Simulation summary

r2SCAN+rVV10 with HSE06 band edges gives P63mc BeO(11-20) on P-3m1 Ho2O2Se(0001) (remark: 4f levels left out) a valence offset (film less substrate) of -2.85 eV and a conduction offset (film less substrate) of 3.78 eV.
r2SCAN+rVV10 with HSE06 band edges predicts that I4/mcm TlInSe2(100) on Fm-3m SrF2(111) has a valence offset (film less substrate) of 3.98 eV and a conduction offset (film less substrate) of -4.14 eV.
r2SCAN+rVV10 with HSE06 band edges predicts that PbF2 (111) grown on MgB9N (10-11) has a valence offset (film less substrate) of -2.64 eV and a conduction offset (film less substrate) of 0.430 eV.
r2SCAN+rVV10 with HSE06 band edges gives BaGeF6 (11-20) grown on SrSiO3 (10-1) a valence offset (film less substrate) of -2.65 eV and a conduction offset (film less substrate) of -0.553 eV.
r2SCAN+rVV10 with HSE06 band edges gives BaSe (100) grown on cubic ZnS (100) a valence offset (film less substrate) of -0.204 eV and a conduction offset (film less substrate) of -0.941 eV.
r2SCAN+rVV10 with HSE06 band edges gives P42/mnm TiO2(100) on Fm-3m BaS(100) a valence offset (film less substrate) of -2.36 eV and a conduction offset (film less substrate) of -2.05 eV.
r2SCAN+rVV10 with HSE06 band edges predicts that La2O2S (0001) grown on SnSe (100) [Pnma] has a valence offset (film less substrate) of -1.62 eV and a conduction offset (film less substrate) of 1.48 eV.
r2SCAN+rVV10 with HSE06 band edges gives Fm-3m Rb2PbCl6(110) on Fm-3m Cs2SnCl6(110), fit 2 a valence offset (film less substrate) of 0.0240 eV and a conduction offset (film less substrate) of -1.62 eV.
r2SCAN+rVV10 with HSE06 band edges gives rhombohedral LaAlO3 (0001) grown on InSe (0001) [P63/mmc] a valence offset (film less substrate) of -1.46 eV and a conduction offset (film less substrate) of 2.66 eV.
r2SCAN+rVV10 with HSE06 band edges predicts that Fe3Al2Si3 (001) grown on KHoS2 (0001) (remark: 4f levels left out) has a valence offset (film less substrate) of 0.827 eV and a conduction offset (film less substrate) of -1.35 eV.
r2SCAN+rVV10 with HSE06 band edges predicts that P63mc MgTe(11-20) on P4mm PbTiO3(100) has a valence offset (film less substrate) of 1.67 eV and a conduction offset (film less substrate) of 1.93 eV.
r2SCAN+rVV10 with HSE06 band edges gives NaBr (110) grown on SnSe (100) [Pnma] a valence offset (film less substrate) of -2.14 eV and a conduction offset (film less substrate) of 2.21 eV.
r2SCAN+rVV10 with HSE06 band edges predicts that LiF (100) grown on InGaAs2 (112) [zincblende (110)] has a valence offset (film less substrate) of -5.35 eV and a conduction offset (film less substrate) of 5.94 eV.
r2SCAN+rVV10 with HSE06 band edges predicts that ε-GaSe (0001) grown on SbI3 (0001) has a valence offset (film less substrate) of 0.803 eV and a conduction offset (film less substrate) of 0.394 eV.
r2SCAN+rVV10 with HSE06 band edges gives Pnma BaCl2(100) on F-43m CdTe(100) a valence offset (film less substrate) of -3.01 eV and a conduction offset (film less substrate) of 1.95 eV.
r2SCAN+rVV10 with HSE06 band edges predicts that TeO3 (11-20) grown on cubic SrZrO3 (110) has a valence offset (film less substrate) of -0.985 eV and a conduction offset (film less substrate) of -2.69 eV.
r2SCAN+rVV10 with HSE06 band edges predicts that MgCl2 (0001) grown on InSe (0001) [P63/mmc] has a valence offset (film less substrate) of -3.25 eV and a conduction offset (film less substrate) of 2.63 eV.
r2SCAN+rVV10 with HSE06 band edges gives CaTiO3 (100) grown on GdAlO3 (001) (remark: 4f levels left out) a valence offset (film less substrate) of -0.215 eV and a conduction offset (film less substrate) of -3.13 eV.
r2SCAN+rVV10 with HSE06 band edges predicts that NaCl (110) grown on SrCN2 (01-12), coincidence cell 2 has a valence offset (film less substrate) of -2.34 eV and a conduction offset (film less substrate) of -0.0658 eV.
r2SCAN+rVV10 with HSE06 band edges gives La2O2S (0001) grown on LaSb5O12 (10-11) a valence offset (film less substrate) of 1.30 eV and a conduction offset (film less substrate) of 0.683 eV.
r2SCAN+rVV10 with HSE06 band edges gives I4mm BaSrTi2O6(110) [perovskite (100)] on C2/m Al2O3(100) a valence offset (film less substrate) of 0.117 eV and a conduction offset (film less substrate) of -3.22 eV.
r2SCAN+rVV10 with HSE06 band edges gives KN3 (001) grown on LaCuO2 (11-20) a valence offset (film less substrate) of 0.0120 eV and a conduction offset (film less substrate) of 1.72 eV.
r2SCAN+rVV10 with HSE06 band edges predicts that cubic CdS (110) grown on NbRuSb (110) has a valence offset (film less substrate) of -1.54 eV and a conduction offset (film less substrate) of -0.420 eV.
r2SCAN+rVV10 with HSE06 band edges gives ZnSe (110) grown on Bi2Al4O9 (100), coincidence cell 2 a valence offset (film less substrate) of 1.56 eV and a conduction offset (film less substrate) of 0.0412 eV.